{"compound": "TaAl", "space_group": "C2/m, #12", "method": "DFT (PBE)", "DOS within ~0.2 eV of EF [states/eV per atom]": 0.562}